Q: What does LDA give for Al substituting for Pb (next to 2 S and 4 Se) in Pb7S2Se2Te3 [P-1] (1 in 14)?
A: The theoretical maximum bandgap in the neighbourhood of the Fermi energy is 0.266 eV and the theoretical ε(lowest unoccupied) − ε(highest occupied) is 0.000 eV.

Task: estimate the r2SCAN result for the (110) surface of Hf3ZrC4 [P4/mmm] (4.6 Å film).
Answer: workfunction 2.98 eV

Task: estimate the r2SCAN result for the (111) face of cubic YGa₃ [Pm3̄m, #221] (thickness t = 14.6 Å).
Answer: near-Fermi-level density of states (DOS, window half-width ≈ 0.2 eV) 0.332 states/eV per atom

Q: What does PBEsol give for monoclinic Ag₂Sb₂Se₅S [Cm, #8]?
A: The theoretical energy gap is 0.00 eV.

Q: What does r2SCAN give for the (112̄0) face of hexagonal HfZrPd₄In₂ [P6̄m2, #187] (thickness t = 4.5 Å)?
A: The workfunction is 4.46 eV.

Task: estimate the r2SCAN result for an Ag_Fe center in L12 FePd₃ [Pm3̄m, #221] (substituted fraction x = 1/8).
Answer: lattice parameter a 3.871 Å, average of the 12 shortest interatomic distances from the doping site 2.793 Å and change in cell volume per atom 0.831 %

Q: What does HSE06 give for the (010) face of monoclinic Al₅As₂Sb₃ [Cm, #8] (thickness t = 6.3 Å)?
A: The surface energy per unit area is 0.70 J/m2.

Q: What does HSEsol give for the (10-10) surface of TiRhP [P-62m] (16.2 Å film)?
A: The near-Fermi-level density of states (DOS, window half-width ≈ 0.2 eV) is 0.444 states/eV per atom.

Q: What does vdW-DF-cx give for a Ge_Si center (next to 1 Ni, 1 Si and 7 Zr) in monoclinic Zr₃NiSi₃ [C2/m, #12] (16.7% Ge-doped)?
A: The near-Fermi-level density of states (DOS, window half-width ≈ 0.4 eV) is 0.506 states/eV per atom.

Q: What does r2SCAN give for Au2CuAgIn4Te8 [Amm2]?
A: The formation energy referenced to the I4̄2m phases of AuCuIn₂Te₄ and AuAgIn₂Te₄ is 2.503 meV per atom.

Q: What does HSE06 give for a Pt_Ni center in monoclinic Ru₂NiCuAl₄ [Cm, #8] (substituted fraction x = 1/4) (remark: doubtful: it includes the strain energy of another functional's geometry)?
A: The substitution energy E_sub is -0.97 eV.

Task: estimate the optB88-vdW result for HgZnCd3STe4 [P1] (remark: doubtful: it includes the strain energy of another functional's geometry).
Answer: formation energy referenced to the I4̄ phases of HgZn₄STe₄ and HgCd₄STe₄ -0.259 meV per atom